First-principles data

Ba4Ir3O10 (110) surface in P2_1/c, top layer Ba, then O, Ba and O by r2SCAN meta-GGA => work function 2.53 eV
stannite-type copper cobalt tin selenide (110) surface, top layer Se, then 2 Cu by r2SCAN meta-GGA => work function 5.47 eV
A15 Zr3Au (110) surface, top layer half a layer of Au, then Zr by r2SCAN meta-GGA => work function 3.85 eV
michenerite (BiPdTe), (110) surface, top layer half a layer of Te, then BiPd2Te by r2SCAN+rVV10 => work function 4.86 eV
cubic double perovskite NaBa2OsO6 (111) surface, top layer Ba, then 3 O by r2SCAN meta-GGA => work function 3.68 eV
Sm9Ga4 (110) surface in I4/m, top layer half a layer of Ga, then Sm and Sm by r2SCAN meta-GGA => work function 3.06 eV
Nb3VSn2C2 in P3m1, (0001) surface, ending in Sn over Nb, C, Nb, Sn and V by r2SCAN meta-GGA => work function 4.99 eV
ZrTeSeS (001) surface in P2_1/m, top layer Te, then Se by r2SCAN+rVV10 => work function 5.01 eV
Heusler ScPd2Al in Fm-3m, (100) surface, ending in half a plane of Pd over ScAl by r2SCAN meta-GGA => work function 4.29 eV
La4PtTe2S (10-1) surface in P2/m, top layer La, then PtTe by r2SCAN+rVV10 => work function 3.34 eV
Ca8In3 (100) surface in P-1, top layer Ca, then Ca and Ca2In2 by r2SCAN meta-GGA => work function 3.13 eV
Y2Ti3Si4 (001) surface in P2_1/c, top layer Y, then 2 Si by r2SCAN meta-GGA => work function 3.59 eV
InSb2Te4 (10-17) surface in R-3m, top layer Te, then SbTe by r2SCAN+rVV10 => work function 4.47 eV
SrAu4Cd2 (110) surface in I4/mmm, top layer half a layer of Au, then 2 Cd by r2SCAN meta-GGA => work function 4.34 eV
skutterudite IrP3 in Im-3, (110) surface, ending in P over 2 P by r2SCAN meta-GGA => work function 5.04 eV
Sc7Ge2Te2 in Imm2, (010) surface, ending in ScTe2 over Sc by r2SCAN meta-GGA => work function 4.01 eV
copper disulphide (100) surface in Pa-3, top layer S, then Cu by r2SCAN meta-GGA => work function 5.31 eV
La6Mg23C (111) surface in Fm-3m, top layer 3 La, then 3 Mg by r2SCAN meta-GGA => work function 3.17 eV
V3Mn2Ru (100) surface in P4/mmm, top layer half a layer of V, then Mn2Ru by r2SCAN meta-GGA => work function 3.57 eV
Sc5TiN6 (010) surface in C2/m, top layer Sc2N2, then ScTiN2 by r2SCAN meta-GGA => work function 2.10 eV
G-phase Nb6Co16Si7 (100) surface, top layer Nb, then 4 Co by r2SCAN meta-GGA => work function 4.38 eV
VB3 (001) surface in C2/m, top layer B, then V by r2SCAN meta-GGA => work function 4.61 eV
ZrTiBi (110) surface in I4/mmm, top layer Ti, then ZrBi by r2SCAN meta-GGA => work function 3.44 eV
Ho5Sb3 (10-11) surface in P6_3/mcm, top layer Sb, then Ho by r2SCAN+rVV10 => work function 3.37 eV